Computed values

Compound & Symmetry & Case & Theory & Remark & Result \\
\hline
ZrMoN$_{2}$ & No. 164 & at 5 GPa & revTPSS & - & calculated band gap 0.00 eV \\
SbNbC$_{2}$ & - & ultrathin sheet, uniaxially strained in-plane by -1.2%, normal to a shortest lattice vector & PBE+SOC & doubtful & electron affinity χ 5.09 eV \\
GeSi$_{3}$O$_{8}$ & No. 5 & (100) biaxial strain, ε = -1.6% & DFT-PBEsol & - & distance from Ge to its farthest first-shell neighbor 1.743 Å; ε$_{zz}$ (z normal to the (100) plane) 0.092 % \\
K$_{3}$Cl$_{2}$Br & No. 164 & (0001) biaxial strain, ε = -2% & SCAN & - & direction-averaged hole mass m$_{h}$ (harmonic mean) 1.465 m0 \\